Relaxed structures from a DFT study of the gas-phase abstraction Rh(EtCp)(CO)2 + H → Rh(cyclo[C(CHCH3)CHCHCHCH])(CO)2 + H2

They can include metastable forms and fragments. Learned potentials proposed many of the starting structures.

The reactants' complex (9 C, 10 H, 2 O and 1 Rh atoms, doublet), relaxed in ωB97X-D3(BJ):
22
pbc="F F F"
Rh -0.406 0.936 -0.89
C 2.221 -0.744 1.253
H 2.478 0.063 0.549
H 1.898 -0.277 2.197
H 3.135 -1.321 1.465
C 1.134 -1.643 0.669
H 1.49 -2.098 -0.269
H 0.935 -2.481 1.361
C -0.172 -0.944 0.391
C -0.854 -0.024 1.244
H -0.446 0.42 2.152
C -2.086 0.329 0.636
H -2.826 1.022 1.037
C -2.24 -0.476 -0.543
H -3.095 -0.465 -1.218
C -1.068 -1.251 -0.699
H -0.868 -1.967 -1.495
C 0.817 2.379 -0.141
O 1.529 3.254 -0.343
C -1.015 2.003 -2.315
O -1.363 2.62 -3.209
H 0.803 0.665 -1.832
